According to HSE06, Mg on In's site next to a vacancy of O in bixbyite In2O3 in Ia-3 (charge +2, spin 1/2, on the In site with 6 O at a mean 2.19 Å, about C1 symmetry, nucleus: In with 6 O at 2.11 to 2.27 Å, 2.27 Å from the atom with the most spin) (remark: the isotropic part lacks core polarization) has a Fermi contact hyperfine parameter a of ¹¹⁵In of -61.6 MHz and an anisotropic ¹¹⁵In hyperfine interaction constant b (A∥ = a + 2b) of -1.86 MHz.